{"formula": "tetragonal (P42/nmc) ZrO2 with Si on 3.12% of the cation sites and Sn on 3.12% of the cation sites", "case": "stress-free, one quasi-random Zr30SiSnO64 cell", "xc": "r2SCAN+rVV10", "volume per cation site [Å³]": 33.54}
{"formula": "t-phase Hf0.5Zr0.5O2 (space group P42/nmc) with 3.12 cation% Ga and 3.12 cation% P", "case": "stress-free, one quasi-random Hf15Zr15GaPO64 cell", "xc": "r2SCAN+rVV10", "volume per cation site [Å³]": 33.20}
{"formula": "Pca2₁ ZrO2:N (3.12% anion-site substitution, 1.56% of O sites vacant for charge compensation)", "case": "(111) film at +2% biaxial strain, Zr32O61N2 cell, uniform polarization reversal with oxygen crossing the cation planes, through Pbcm", "xc": "r2SCAN+rVV10", "volume per cation site (at the transition state) [Å³]": 34.24, "calculated band gap (at the transition state) [eV]": 3.20}
{"formula": "polar orthorhombic (Pca21) HfO2 with Y on 6.25% of the cation sites and compensating vacancies on 1.56% of the O sites", "case": "(001) film at +1% biaxial strain, one quasi-random Hf30Y2O63 cell, uniform polarization reversal through the tetragonal structure", "xc": "r2SCAN+rVV10", "remark": "the tetragonal structure is no minimum here, so the path may pass by others", "volume per cation site (at the transition state) [Å³]": 33.96, "calculated band gap (at the transition state) [eV]": 4.25}
{"formula": "rock salt Zn0.67Mg0.33O with Sr on 4.17% of the cation sites", "case": "stress-free, one quasi-random Zn30Mg16Sr2O48 cell", "xc": "r2SCAN+rVV10", "volume per cation site [Å³]": 19.59}
{"formula": "layered hexagonal AlN alloyed with Li and Si (4.17% and 8.33% of the cation sublattice, respectively), flat layers imposed", "case": "stress-free, one quasi-random Al42Si4Li2N48 cell", "xc": "r2SCAN+rVV10", "volume per cation site [Å³]": 19.21, "c/a ratio": 1.255}
{"formula": "vacancy-compensated Mg-doped Hf0.25Zr0.75O2 in the antipolar Pbca structure, 6.25% Mg on cation sites, 3.12% V_O on O sites", "case": "stress-free, one quasi-random Zr23Hf7Mg2O62 cell", "xc": "r2SCAN+rVV10", "volume per cation site [Å³]": 33.39}
{"formula": "N,F-codoped polar orthorhombic HfO2 (Pca2_1) with N on 1.56% and F on 1.56% of the anion sites", "case": "stress-free, Hf32O62NF cell, uniform polarization reversal with oxygen crossing the cation planes, through Pbcm", "xc": "r2SCAN+rVV10", "volume per cation site (at the transition state) [Å³]": 32.44, "calculated band gap (at the transition state) [eV]": 4.43}